Computed values

With optB88-vdW//rev-vdW-DF2, we obtain for the reaction SiCH3* → CH3* + Si* on Ni/Si-terminated NiSi(111) (remark: the same calculation in rev-vdW-DF2 missed its lab check) an activation barrier relative to the adsorbed reactant of 1.29 eV. Calculations on the gas-phase reaction Al(MeCp)(CH3)2 → AlH(CH3)2 + cyclo[C(CH2)CHCHCHCH] with ωB97M-V//PBE0-D3(BJ) in PySCF (remark: this method missed its lab check) yield a 298 K enthalpy of reaction of 201.5 kJ mol⁻¹. With DFT (r2SCAN), we obtain for an In atom (neighbours O at 2.10, 2.13, 2.19, 2.26 and 2.55 Å; H at 1.78 Å; nearest metal Ga at 3.01 Å; 1.78 Å from the defect) at an O vacancy holding two H (charge 0; as two H on metals; the missing O was bonded to 2 In and 1 Ga; nearest metals Ga at 1.8 Å, In at 2.3 Å, Zn at 2.8 Å, In at 2.9 Å and Zn at 3.5 Å) in a-InGaZnO₄ (cooling rate 270 K/ps) (remark: such values missed their lab check, which had only other elements; a learned potential made the glass; includes a lasting rearrangement of the glass) an indium-115 quadrupolar coupling C_Q of 355 MHz and a quadrupole asymmetry parameter η of 0.85. With r²SCAN+rVV10//rev-vdW-DF2, we obtain for IrCl(CO)₃* + H* -> Ir(CO)₃* + HCl* on Al/Ir-terminated IrAl (110) (remark: the same calculation in rev-vdW-DF2 missed its lab check; an earlier saddle may be higher) an energy barrier measured from the isolated adsorbed reactants of 1.12 eV. Calculations on an isolated slab with 5 metal-atom layers built from bulk P21/c HfO₂ in the (-111) orientation (H₂O coverage of 5 per 44 Å² on each side) with r²SCAN+rVV10 (remark: not checked against measurements) yield an effective coordination number (ECN) in cation layer 1 from the surface, top and bottom averaged of 6.7, an effective coordination number (ECN) in cation layer 2 from the surface, top and bottom averaged of 6.8 and an effective coordination number (ECN) in cation layer 3 from the surface, top and bottom averaged of 6.8. Calculations on gaseous W(SiMe3)F5 (name: pentafluoro(trimethylsilyl)tungsten) with ωB97M-V//ωB97X-D3(BJ) yield a fraction of the orbital vacated by vertical ionization not spanned by the occupied free-atom shells of 6 % and a root-mean-square (RMS) radius of the orbital from which the electron is removed in vertical ionization of 1.9 Å. With rev-vdW-DF2, we obtain for the surface reaction CH₃OH_ads → CH₃O_ads + H_ads on Mo(110) with 2.7 × 10¹⁴ cm⁻² of preadsorbed CH₂CHCH₂ (1.12 nm² of surface per periodic cell) an oxygen-hydrogen distance in the activated complex (bond being broken) of 1.16 Å, a magnitude of the imaginary frequency at the transition state in the rigid-slab approximation of 805 cm⁻¹, a Bader charge on the adsorbate in the transition state (net) of -0.36 e and a ΔZPE‡ (forward) of -0.18 eV. Calculations on antipolar orthorhombic (Pbca) Hf0.5Zr0.5O2 with Gd on 6.25% of the cation sites and compensating vacancies on 1.56% of the O sites (clamped to the polar phase's (001) plane at +3% biaxial strain, in its own lowest orientation, one quasi-random Hf15Zr15Gd2O63 cell) with HSE06 on r²SCAN+rVV10 geometries (remark: not checked against measurements; 4f levels left out) yield a ΔE_HOMO relative to the polar Pca2_1 film, aligned at the anions of 0.00 eV and a CBO with respect to the polar Pca21 film, aligned at the anions of 0.22 eV. With rev-vdW-DF2//r²SCAN+rVV10, we obtain for the etch step *AuCl2 + *Cl → AuCl3(g) (the Au is an adatom, and takes Cl from the terrace) on Au(111) + 0.9 Cl nm⁻² (terrace) (simulation cell with a 1.16 nm² cross-section parallel to the surface) (remark: not checked against measurements; no saddle was found) an activation energy barrier of 3.40 eV. Calculations on Cu_Pd in free-standing monolayer penta-PdSe₂ with r²SCAN+rVV10 yield a most stable charge state for EF at midgap of 0.00 e. With DFT (LDA), we obtain for wz-GaN:Mg,Hf with 16.7% Mg and 16.7% Hf as percentages of all cation sites (zero stress, single Ga₃₂Mg₈Hf₈N₄₈ SQS, homogeneous polarization switching via the nonpolar h-BN-like phase) (remark: not checked against measurements) an energy barrier for polarization reversal of 218.7 meV per formula unit, an energy difference between the reversed and initial states at fixed dopant positions of -1.7 meV per formula unit and a Ps = ΔP/2 along the c axis of 122.7 μC/cm². Calculations on a 3-atom Mo cluster on β-Si3N4(0001) with 6.0 Si-H and 6.0 NH per nm² (lowest form found, including any reaction with the surface) with rev-vdW-DF2 (remark: the same calculation in r2SCAN+rVV10 missed its lab check; it reacts with the surface, and a lower structure may well be missing) yield a per-atom dissociation energy of the supported cluster into isolated adatoms of 2.92 eV, an energy per atom relative to the bulk metal of 2.65 eV and a per-atom atomization energy of the supported cluster, to free atoms and the bare surface of 4.11 eV. With rev-vdW-DF2//r²SCAN+rVV10, we obtain for the etch step (*Si)(*SiH)2SiF + HCl(g) → (*SiH)2SiClF + *SiH (HCl breaking the Si-Si back bond) on H-terminated Si(110) (one H per surface Si atom) (computational cell spanning 1.25 nm² in the surface plane) (remark: r2SCAN+rVV10 missed its lab check on barriers) an E(TS) − E(adsorbed reactants) of 1.96 eV, a TS energy relative to isolated reactants of 1.74 eV and a reverse barrier height of 2.32 eV. Calculations on the conversion of HF and SiF₂(OH)(NHSiH₃) to SiH₃(NH₂) and SiF₃(OH) in an aqueous medium (1 mol dm⁻³ in pure water, undissociated forms, no explicit solvent) with LC-ωPBE-D3(BJ)/SMD//B3LYP-D4 (remark: checked against only a few measurements; the continuum hydrates HF too weakly) yield a G(products) − G(reactants) at 25 °C of -46.4 kJ mol⁻¹. With hybrid DFT (HSE06), we obtain for an N dangling bond (backed by three Ga) with S in place of the N near the interface of Al2SiO5 on GaN(0001) (depth 1.2 Å in the GaN, N-polar (000-1) face against Al₂SiO₅, interface 2) (remark: one site in one model; one charge is only metastable; this method missed its lab check) a thermodynamic charge transition level ε(+2/+1) referenced to the GaN valence band maximum of -0.16 eV. Calculations on the reaction TaCl5 → TaCl4* + Cl* at a full inhibitor layer of (dimethylamino)trimethylsilane (bound by SiMe3(NMe2) → SiC5H14N* + ½ H2; 2.0 per nm²), less one molecule per cell, on bare W(110) (1.48 nm² cell, gas at 10 Pa) with transition-state theory on optB88-vdW//r²SCAN+rVV10 (remark: not checked against measurements; the product can fall back, so it assumes a further step that takes 1 s; with estimated vibrations) yield a lg(r_net / s⁻¹) per site, competing pathways excluded, T = 250 °C of 2.9, a lg(r_net / s⁻¹) per site, competing pathways excluded, T = 400 °C of 2.3 and a lg(r_net / s⁻¹) per site, competing pathways excluded, T = 550 °C of 1.9. Calculations on the homogeneous gas-phase protolytic reaction between SiH₂Cl₂ and HCl producing SiHCl₃ and H₂ with ωB97X-D3(BJ) yield a d(Si-H) for the reacting bond of reactant 1 of 1.47 Å, a Si–H Mayer bond order in the first reactant (reacting bond) of 0.94, a net charge on the Si atom in reactant 1 by Hirshfeld partitioning of 0.35 e, a length of the reacting H–Cl bond in the second reactant of 1.28 Å and a Mayer bond order (MBO) of the reactive H–Cl bond in the second reactant of 0.99. Calculations on interstitial H atom in the vicinity of the a-Al₂O₃/a-InGaZnO₄ interface (0.5 Å inside a-InGaZnO₄ from interface 1, coordinated by 1 O (q = +1) or by 1 Ga and 1 Zn (q = -1)) with hybrid DFT (HSE06) (remark: one site in one model; one charge is only metastable; this method missed its lab check) yield a +1/-1 trap level above the valence band edge of amorphous Al₂O₃ of 3.59 eV and a CTL (+1/-1) depth below the a-Al₂O₃ CBM of 1.85 eV. With DFT (r2SCAN), we obtain for one O atom captured by the N monovacancy in HfN (space group Fm-3m, no. 225) (remark: not checked against measurements) a log₁₀ cv for 50% O trapping at 100 °C (cv in vacancies per host atom) of -47.3, a log₁₀ cv for 50% O trapping at 400 °C (cv in vacancies per host atom) of -26.6 and a log₁₀ cv for 50% O trapping at 800 °C (cv in vacancies per host atom) of -17.0. With PBEsol on HSE06 geometries, we obtain for the V(Sn) defect in rutile SnO₂ (charge -1, spin 1/2, about C1 symmetry, nucleus: Sn with 6 O at 2.00 to 2.26 Å, 3.07 Å from the atom with the most spin) (remark: the state is in doubt) an atomic spin population (Voronoi partitioning) of 0.000 electrons. Calculations on a bilayer of α-In2Se3-type Ga2S3 (fourfold side down) on α-In2Se3-type Ga2S3 (fourfold side up) midway between AcBbA BaAcB and AcBbA CbBaC stacking (sites lettered from the bottom, anions in capitals) with r²SCAN+rVV10 (remark: not checked against measurements) yield an energy relative to AcBbA BaAcB stacking of 14.98 meV per unit cell and a vertical separation between the closest atomic planes of neighboring layers of 3.310 Å. Calculations on the reaction HCl* → Cl* + H* on Rh(111) precovered with 7.9 CO per nm² (1.01 nm² cell) with optB88-vdW//rev-vdW-DF2 (remark: the same calculation in rev-vdW-DF2 missed its lab check on clean surfaces' barriers; any barrier to entering the layer is left out) yield a transition-state energy referenced to the vapor-phase reactant of -0.13 eV. With r²SCAN on r²SCAN+rVV10 geometries, we obtain for a surface Ru atom (bonded to 6 Al and 4 Ru, and to Cl of the adsorbate; level with the adsorbate-free surface's top heavy atom; one of 4 alike) beside reacted SiMeCl3 (split into CH3Si (on Al and Ru) and 3 × Cl (on Al and Ru)) on bare RuAl(110) (coverage 1.00 per nm²) (remark: other products may be lower) a Bader charge on Ru in the ground state of -1.59 e, a Bader charge of Ru with the core hole (hole charge included) of -1.46 e and a range (max − min) of Ru 3d5/2 shifts over like atoms in the initial-state approximation of 0.10 eV. Calculations on the unimolecular decomposition of SbOCl₃(g) to SbCl₃(g) and O(g) with CCSD(T)//ωB97X-D3(BJ) (remark: not checked against measurements) yield a bond cleavage energy at 0 K of 2.46 eV.